## Hf4MoPd (P4/mmm)
DFT (r2SCAN) results
Mo-site Vzz: 5.08 ×10²¹ V/m²
EFG asymmetry parameter η at the Mo site: 0.00
unsigned quadrupole coupling constant (QCC) of Mo: 2.70 MHz
highest nuclear quadrupole resonance frequency of molybdenum: 0.811 MHz
Pd-site Vzz: -6.92 ×10²¹ V/m²
EFG asymmetry parameter η at the Pd site: 0.00

## ZnWO4 (P21/c)
r2SCAN shifted to the HSE06 gap results
static index of refraction (electronic only): 2.40
ε∞: 5.77
n at 589 nm: 2.54
optical anisotropy Δn in the long-wavelength limit: 0.155
Δn at 589 nm: 0.160
photon energy at which the direct absorption coefficient reaches 1 μm⁻¹: 2.83 eV
experimental value: ZnWO4 (P2/c): refractive index 2.19 (single crystal, at 633 nm)

## MnV(PO4)2 (P21/m)
r2SCAN+U results
density-of-states mass of conduction electrons: 3.6 m₀
effective density of states for electrons at room temperature: 1.7e+20 cm⁻³
energy offset of the next same-spin conduction band: 0.03 eV
energy of the opposite-spin conduction band minimum above the CBM: 1.08 eV
effective mass of a hole (m*h): 2.5 m₀
density of states effective mass of holes: 3.2 m₀

## Cd2AsBr (I-42d)
r2SCAN+rVV10 results
Cd–As nearest-neighbor distance: 2.55 Å
Cd–Br nearest-neighbor distance: 2.90 Å

## FeRh4In3 (P4/mmm)
DFT (r2SCAN) results
per-atom electron population of the occupied In(5p) states: 2.1
DOS-weighted average of E − EF over occupied In 5p states: -4.19 eV

## Sc2MgHf (R3m)
DFT (r2SCAN) results
avg. Bader charge (Sc): 0.85 e
avg. Bader charge (Mg): -0.36 e
avg. Bader charge (Hf): -1.33 e

## pyrochlore-type In2Si2O7
DFT (r2SCAN) results
avg. Bader charge (In): 2.03 e
avg. Bader charge (Si): 3.33 e
avg. Bader charge (O): -1.53 e

## LiCa2PuS4 (P2/m)
DFT (r2SCAN) results
me*: 15.00 m₀

## Ca3Au2Sn4 (C2/m)
DFT (r2SCAN) results
per-atom electron population of the occupied Au(5d) states: 9.7
DOS-weighted average of E − EF over occupied Au 5d states: -5.25 eV
per-atom electron population of the occupied Sn(5s) states: 1.6
DOS-weighted average of E − EF over occupied Sn 5s states: -7.97 eV
per-atom electron population of the occupied Sn(5p) states: 3.3
DOS-weighted average of E − EF over occupied Sn 5p states: -3.26 eV

## K2NaBO3 (C2)
DFT (r2SCAN) results
unsigned quadrupole coupling constant (QCC) of B: 2.55 MHz
highest nuclear quadrupole resonance frequency of boron: 1.28 MHz

## Na2PbO3 (C2/m)
DFT (r2SCAN) results
average Bader volume per Na atom: 8.1 Å³
average Bader volume per Pb atom: 14.2 Å³
average Bader volume per O atom: 15.9 Å³

## Y3CuIn5 (P-62m)
DFT (r2SCAN) results
formation energy: -0.56 eV per atom